PET-OMat-S (machine-learned potential) run on Nb2TiN3 (space group I4/mmm), +1% uniaxial strain along [110] finished: strain energy = 1.799 meV atom⁻¹, applied uniaxial stress (σ > 0 for tension) = 5.210 GPa
MACE-MPA-0 (machine-learned potential) run on CSi2 (space group P-3m1), +1.5% uniaxial strain along [11-20], other dimensions held finished: strain energy = 1.768 meV atom⁻¹, applied uniaxial stress (σ > 0 for tension) = 2.873 GPa